Computed values

Calculations on the (11-20) surface of Cs2PtF6 [P-3m1] (9.3 Å film) with HSE06 yield a surface energy of 0.28 J/m2.

Calculations on monoclinic Ga3Al2N2P3(010) [Cm] (3.6 Å film) with r2SCAN yield a surface energy of 0.70 J/m2.